{"formula": "Nb3WMo8", "sg": "Immm", "xc": "r2SCAN+SOC", "density of states within about 0.4 eV of the Fermi energy [states/eV per atom]": 0.494}
{"formula": "Ag12InSn3 intermetallic", "sg": "#123", "xc": "vdW-DF", "density of states within about 0.4 eV of the Fermi energy [states/eV per atom]": 0.323}
{"formula": "1T-vanadium diselenide", "case": "Sn incorporated on the Se sublattice (Sn_Se), site fraction 1/18", "xc": "rVV10", "density of states within about 0.4 eV of the Fermi energy [states/eV per atom]": 0.686, "spin polarisation of the electronic states near the Fermi level [%]": 7.56, "total spin magnetic moment of the cell [Bohr magnetons]": 4.826, "largest single-site spin moment (m_max) [Bohr magnetons]": 1.158}
{"formula": "Co4Pd3 intermetallic", "sg": "#156", "case": "Ir incorporated on the Co sublattice (Ir_Co) (site 2 of 8), 4.17% Ir doping", "xc": "r2SCAN+rVV10", "density of states within about 0.4 eV of the Fermi energy [states/eV per atom]": 0.840, "spin polarisation of the electronic states near the Fermi level [%]": -66.73, "total spin magnetic moment of the cell [Bohr magnetons]": 51.53, "largest single-site spin moment (m_max) [Bohr magnetons]": 2.179}
{"formula": "YRh3P (yttrium rhodium phosphide)", "sg": "#107", "xc": "r2SCAN+rVV10+SOC", "remark": "doubtful: the average over energy may be far from the value at the Fermi level itself, and can even change the other way", "density of states within about 0.4 eV of the Fermi energy [states/eV per atom]": 0.576}
{"formula": "MnS2 (manganese disulfide)", "sg": "#6", "case": "neutral S vacancy (V_S) (site 2 of 4), supercell of 24 atoms", "xc": "DFT (LDA)", "density of states within about 0.4 eV of the Fermi energy [states/eV per atom]": 0.404, "spin polarisation of the electronic states near the Fermi level [%]": -1.29}
{"formula": "NbW3Se6Te2", "sg": "P3m1", "case": "Sb substituting for Te (site 1 of 2), 1 in 8", "xc": "rVV10", "density of states within about 0.4 eV of the Fermi energy [states/eV per atom]": 0.393}
{"formula": "MoPd12Au3 intermetallic", "sg": "#123", "case": "neutral Pd vacancy (V_Pd) (site 2 of 5), supercell of 32 atoms", "xc": "DFT-PBEsol", "density of states within about 0.4 eV of the Fermi energy [states/eV per atom]": 1.105}
{"formula": "Ti5Te4 (titanium telluride)", "sg": "#87", "case": "Zr incorporated on the Ti sublattice (Zr_Ti) (7-fold site), site fraction 1/15", "xc": "DFT (r2SCAN)", "density of states within about 0.4 eV of the Fermi energy [states/eV per atom]": 0.843}
{"formula": "TaNb7C4", "sg": "P-1", "case": "far pair", "xc": "r2SCAN+SOC", "density of states within about 0.4 eV of the Fermi energy [states/eV per atom]": 0.344}
{"formula": "A15 trivanadium silicide", "sg": "#223", "xc": "HSEsol", "density of states within about 0.4 eV of the Fermi energy [states/eV per atom]": 0.942}
{"formula": "Zr6AlO (zirconium aluminum oxide)", "sg": "#148", "case": "neutral O vacancy (V_O), supercell of 32 atoms", "xc": "DFT-PBEsol", "density of states within about 0.4 eV of the Fermi energy [states/eV per atom]": 0.991}
{"formula": "Pd3In2S2 (palladium indium sulfide)", "sg": "#166", "case": "neutral S vacancy (V_S), supercell of 28 atoms", "xc": "MS-B86bl", "density of states within about 0.4 eV of the Fermi energy [states/eV per atom]": 0.438}
{"formula": "MgTi2Ir2Co2Al", "sg": "P-4m2", "xc": "GAM", "density of states within about 0.4 eV of the Fermi energy [states/eV per atom]": 0.419, "spin polarisation of the electronic states near the Fermi level [%]": 48.49, "largest single-site spin moment (m_max) [Bohr magnetons]": 0.835}
{"formula": "CuSbTe", "sg": "#198", "xc": "PBEsol+D3", "density of states within about 0.4 eV of the Fermi energy [states/eV per atom]": 0.501}
{"formula": "BiSb2Te4", "sg": "#166", "case": "neutral Sb-on-Te antisite defect (Sb_Te) (3-fold site), supercell of 28 atoms", "xc": "DFT (r2SCAN)", "remark": "doubtful", "density of states within about 0.4 eV of the Fermi energy [states/eV per atom]": 0.390}
{"formula": "NbV2Ir5 intermetallic", "sg": "#38", "xc": "DFT (r2SCAN)", "density of states within about 0.4 eV of the Fermi energy [states/eV per atom]": 0.757, "G_VRH [GPa]": 159.4, "isotropic Young's modulus in the Voigt–Reuss–Hill (VRH) scheme [GPa]": 408.6, "E_mix (ref. V3Ir5 and Nb3Ir5, both Amm2) [meV atom⁻¹]": 4.222, "Poisson's ratio (Hill)": 0.282, "polycrystalline P-wave velocity [km s⁻¹]": 5.587}
{"formula": "Ti3CuAl2", "sg": "P2/m", "case": "Ni substituting for Cu, 1 in 4", "xc": "hybrid DFT (HSE06)", "density of states within about 0.4 eV of the Fermi energy [states/eV per atom]": 0.643}
{"formula": "La2BiO2 (lanthanum bismuth oxide)", "sg": "#139", "case": "Se incorporated on the O sublattice (Se_O), site fraction 1/10", "xc": "hybrid DFT (HSE06)", "density of states within about 0.4 eV of the Fermi energy [states/eV per atom]": 0.155}
{"formula": "MgYAu4Zn2 intermetallic", "sg": "#166", "xc": "SCAN+rVV10", "density of states within about 0.4 eV of the Fermi energy [states/eV per atom]": 0.344}
{"formula": "La2ScPdO6 (lanthanum scandium palladium oxide)", "sg": "#12", "case": "F incorporated on the O sublattice (F_O) (4-fold site), site fraction 1/18", "xc": "DFT (r2SCAN)", "density of states within about 0.4 eV of the Fermi energy [states/eV per atom]": 0.247}
{"formula": "L12 Ni3Sn", "sg": "#221", "case": "Ca incorporated on the Sn sublattice (Ca_Sn), site fraction 1/8", "xc": "HSE12", "density of states within about 0.4 eV of the Fermi energy [states/eV per atom]": 0.459}
{"formula": "TaPd", "sg": "P4/nmm", "case": "Gd substituting for Ta, 1 in 16", "xc": "DFT (r2SCAN)", "density of states within about 0.4 eV of the Fermi energy [states/eV per atom]": 0.486, "spin polarisation of the electronic states near the Fermi level [%]": 0.05, "total spin magnetic moment of the cell [Bohr magnetons]": 7.045, "largest single-site spin moment (m_max) [Bohr magnetons]": 7.013}
{"formula": "ScZn2", "sg": "P63/mmc", "xc": "DFT-PBEsol", "density of states within about 0.4 eV of the Fermi energy [states/eV per atom]": 0.844}